crystal; symmetry; case; theory; remark; result
4H-SiC; P63mc; P migration by the vacancy mechanism, path: the lowest for long-range travel within one plane, on Si's site, paired with a vacancy of Si, charge +1; HSE06; "a change of spin could lower the barrier; a rival form or path lies close; not checked against measurements"; "lowest principal component of the activation elastic dipole tensor, transition state minus the orientation average of the ground state (positive if the crystal expands) 2.3 eV; middle eigenvalue of ΔP = P_saddle − ⟨P_ground state⟩, with ⟨ ⟩ the average over orientations (positive for lattice expansion) 21.3 eV; highest principal value of the activation elastic dipole tensor (saddle point minus orientation-averaged ground state, positive for expansion) 30.7 eV"
Li13Sn5; P-3m1; r2SCAN structure; HSE06 + Boltzmann transport with a constant mean free path; "the same calculation in r2SCAN missed its lab check; so anisotropic that a polycrystal's value can lie far from the mean"; "apparent carrier concentration from the magnitude of the mean Hall coefficient at 295 K 1.49 ×10²² cm⁻³; Hall mobility per nm of mean free path at 295 K 1.63 cm²/Vs"
amorphous HfO2 with 6.7 OH/nm²; -; reaction SnCl4 → SnCl3* + Cl*, surface cell area 1.19 nm²; HSE06-D3(BJ)//r²SCAN+rVV10; "not checked against measurements; one patch of a glass that a learned potential made"; ΔE, separated reactants → adsorbed products -1.90 eV
GaInO4Zn; P2/m; Rh_{Ga} defect, Ga and Zn ordered in rows, charge +1, spin 1/2, about Cs symmetry, nucleus: Ga with 4 O at 1.88 to 1.91 Å, 3.15 Å from the atom with the most spin; r²SCAN on HSE06 geometries; the sign means little, as η is near 1; ⁶⁹Ga quadrupole coupling constant 8.09 MHz
HCl attack on a Ge(OH)3-OGeH3 cluster representing GeO2 with Ge–O bond rupture in aqueous medium; -; 3 additional explicit water molecules, 1 M preassociated etchant, associative pathway; ωB97M-V/SMD//B3LYP-D4; this method missed its lab check; "gas-phase electronic contribution to the activation free energy at 25 °C -110.3 kJ/mol; continuum solvation correction ΔΔG_solv to the free-energy barrier at 25 °C 72.7 kJ/mol; zero-point energy contribution to the Gibbs free energy of activation at 25 °C 9.5 kJ/mol; thermal enthalpy term in the activation free energy at 25 °C 1.8 kJ/mol; entropy correction (-TΔS) to the Gibbs activation energy at 25 °C 51.8 kJ/mol"
elementary step SiHI2* → SiI2* + H* on the Si-terminated (011) surface of IrSi (axes b < a < c); -; -; r²SCAN+rVV10//rev-vdW-DF2; not checked against measurements; reaction energy at infinite separation of the adsorbed species -0.41 eV
clean (0001) surface of ruthenium; -; "tris(dimethylamino)silane adsorbed on a full inhibitor layer of (dimethylamino)trimethylsilane (bound by SiMe3(NMe2) → SiC5H14N* + ½ H2; 1.9 per nm²), less one molecule per cell,, lateral cell area 1.57 nm², under 10 Pa of gas"; transition-state theory on optB88-vdW//r²SCAN+rVV10; "not checked against measurements; with estimated vibrations"; log10(θ) at adsorption-desorption equilibrium for the intact molecule, 250 °C, reactions ignored -2.2
corundum (Al2O3); -; (H_{i}–F_{O}) defect complex, charge -2, C1 symmetry, atom: the defect's F, with 2 Al as neighbours; r²SCAN; -; "maximum eigenvalue of the atom's 3×3 on-site Hessian block (all other atoms frozen) 26.3 eV/Å²; self-force constant along the middle principal axis with the rest of the lattice frozen 12.0 eV/Å²; lowest eigenvalue of the single-atom Hessian (all other atoms frozen) 8.48 eV/Å²"
α-cristobalite SiO2(101) with 2.4 OSiMe3 and 2.4 OH per nm²; -; "Cl atom (bonded to Al; one of 3 alike) of intact adsorbed AlCl3, coverage 0.61 per nm²"; r²SCAN ΔSCF on r²SCAN+rVV10 geometries; "its lab check passed, but had no case like this; one of several forms of this termination"; Cl 2p3/2 core ionization energy (relative to the vacuum level of the surface with no adsorbate, calibrated using one experimental peak) 204.16 eV
amorphous Ga-Zn oxide (Ga:Zn = 1:2); -; "Zn atom (bonded to 4 O; 2.72 Å from the defect) at interstitial H (charge +1; as a hydroxyl; nearest metals Zn at 2.5 Å, Zn at 2.5 Å, Zn at 2.7 Å, Zn at 2.9 Å and Zn at 3.2 Å)"; LAK on r²SCAN geometries; "such values missed their lab check; a learned potential made the glass; includes a lasting rearrangement of the glass"; ⁶⁷Zn quadrupole coupling constant (C_Q) 20.1 MHz
otherwise clean Si (001)-2×1 surface with −1.5% in-plane lattice strain; -; "reaction GeH3* → GeH2* + H* (decomposition of an adsorbed fragment; the group's H moves to a surface Si atom that is three or more bonds from its site, and its Ge atom bonds to a surface Si atom that is bonded to its site) at the two atoms of one dimer (Si-GeH3 and Si-H), 2.29 nm² supercell"; transition-state theory on r²SCAN+rVV10; "this method missed its lab check on barriers; a bare dimer is flat rather than buckled in some state; a lower path may exist; its electronic state is in doubt; other bonds change too; the path was followed in a higher electronic state"; "log10 of k in 1/s for the activated step at a temperature of 400 °C 6.5; log10 of k in 1/s for the activated step at a temperature of 600 °C 7.8; log10 of k in 1/s for the activated step at a temperature of 800 °C 8.7; log10 of k in 1/s for the activated step at a temperature of 1000 °C 9.2"
orthorhombic RhSi; -; monocrystalline with (101) top facet, current flow along [010], zero surface specularity; r²SCAN + a Boltzmann size-effect model; "not checked against measurements; its bulk resistivity comes from a calculation that missed its lab check"; "square-wire resistivity at 295 K and 5 nm linewidth 39.4 micro-ohm cm; square-wire resistivity at 295 K and 10 nm linewidth 31.1 micro-ohm cm; square-wire resistivity at 295 K and 20 nm linewidth 27.2 micro-ohm cm"